Simulation summary

## bare TiN(100), reaction [CH3S]* + Mo(CO)6 → [CH3S]Mo(CO)5* + CO at a full inhibitor layer of methanethiol (bound by MeSH → CH3S* + ½ H2; 6.2 per nm²), 1.78 nm² cell, gas at 10 Pa
transition-state theory on optB88-vdW//r²SCAN+rVV10 results
remark: not checked against measurements; from a constrained structure, not a true saddle; with estimated vibrations
Arrhenius activation energy of the reaction from the adsorbed state (250 °C): 1.55 eV
log10 of the rate constant of the reaction from the adsorbed state in s⁻¹ (250 °C): -4.3
log10 of the reverse rate constant in s⁻¹ (250 °C): 6.2
log10 of the reaction probability per collision (250 °C): -16.9

## amorphous SiO2 with 4.1 OH per nm², reaction [C8H18O3P]* + Ru(tmm)(CO)3 → [C8H18O3P]Ru(tmm)(CO)2* + CO (Ru(tmm)(CO)3 = tricarbonyl(trimethylenemethane)ruthenium) at a full inhibitor layer of octylphosphonic acid (bound by OctPO3H2 + OH* → PC8H18O3* + H2O; 4.1 per nm²), 1.45 nm² cell
optB88-vdW//r²SCAN+rVV10 results
remark: not checked against measurements; from a constrained structure, not a true saddle; one patch of a glass that a learned potential made; the slab has a lower form
transition-state energy (relative to the separated reactants): 3.65 eV
activation barrier (from the adsorbed state): 4.42 eV

## amorphous HfO₂ with 6.7 OH per 100 Å² of surface, dimethylbis(methylcyclopentadienyl)hafnium adsorbed on a full inhibitor layer of acetylacetone (enol) (bound by Hacac + OH* → C5H7O2* + H2O; 3.3 per nm²), 1.19 nm² supercell, gas pressure 10 Pa
transition-state theory on rev-vdW-DF2//r²SCAN+rVV10 results
remark: not checked against measurements; one patch of a glass that a learned potential made; with estimated vibrations
log10 of the equilibrium fractional coverage by the intact molecule, ignoring reactions (250 °C): -9.2

## clean W(110) surface, reaction MoO2Cl2 → MoOCl2* + O* at a full inhibitor layer of butanethiol (bound by BuSH → C4H9S* + ½ H2; 6.1 per nm²), less one molecule per cell,, lateral cell area: 1.48 nm²
rev-vdW-DF2//r²SCAN+rVV10 results
remark: not checked against measurements; the reference layer relaxed to a lower form
reaction energy (from the separated reactants to the adsorbed products): -3.87 eV

## clean Ru(0001) surface, tris(acetylacetonato)iridium adsorbed on a full inhibitor layer of (dimethylamino)trimethylsilane (bound by SiMe3(NMe2) → SiC5H14N* + ½ H2; 1.9 per nm²), less one molecule per cell,, lateral cell area: 1.57 nm²
r²SCAN+rVV10 results
shortest distance from the molecule's H to the surface's Ru: 1.85 Å
shortest distance from the molecule's C to the surface's Ru: 2.16 Å
height of the precursor's Ir above the undisturbed layer's top heavy atom: -0.7 Å
net Bader charge of the adsorbed molecule: -0.70 e

## bare Cu(111), reaction C2H5S* → C2H4 + SH* at a full inhibitor layer of ethanethiol (bound by EtSH → C2H5S* + ½ H2; 6.1 per nm²), 1.48 nm² cell
rev-vdW-DF2//r²SCAN+rVV10 results
remark: r2SCAN+rVV10 missed its lab check on layers' densities and losses; a lower path may exist
activation barrier: 1.64 eV

## non-crystalline Si₃N₄ with 4.3 surface NH₂ and 4.3 surface NH per square nanometer, reaction [C6H5O]* + Hf(NMe2)4 → NMe2* + [C6H5O]Hf(NMe2)3 (Hf(NMe2)4 = tetrakis(dimethylamido)hafnium) at a full inhibitor layer of phenol (bound by phenol → C6H5O* + H*; 1.7 per nm²), 1.16 nm² supercell, gas pressure 10 Pa
transition-state theory on optB88-vdW//r²SCAN+rVV10 results
remark: not checked against measurements; from a constrained structure, not a true saddle; its edge-sharing tetrahedra may be unusually reactive; one patch of a glass that a learned potential made; the slab has a lower form; with estimated vibrations
log10 of the net rate per site in s⁻¹, ignoring competing reactions (150 °C): -13.5
log10 of the net rate per site in s⁻¹, ignoring competing reactions (250 °C): -11.3
log10 of the net rate per site in s⁻¹, ignoring competing reactions (350 °C): -10.3

## OH-terminated a-MoO₃ (4.1 OH/nm²) as a model for molybdenum native oxide, reaction Mo(PhEt)2 → C16H19Mo* + H* (by C-H scission; Mo(PhEt)2 = bis(ethylbenzene)molybdenum), 1.46 nm² supercell, gas pressure 10 Pa
transition-state theory on HSE06-D3(BJ)//r²SCAN+rVV10 results
remark: r2SCAN+rVV10 missed its lab check on sticking probabilities; a higher saddle may lie on the way; a lower path may exist; one patch of a glass that a learned potential made; the product can fall back, so it assumes a further step that takes 1 s; with estimated vibrations
log10 of the net rate per site in s⁻¹, ignoring competing reactions (150 °C): -19.6
log10 of the net rate per site in s⁻¹, ignoring competing reactions (250 °C): -15.9
log10 of the net rate per site in s⁻¹, ignoring competing reactions (350 °C): -13.5
log10 of the net rate per site in s⁻¹, ignoring competing reactions (450 °C): -11.7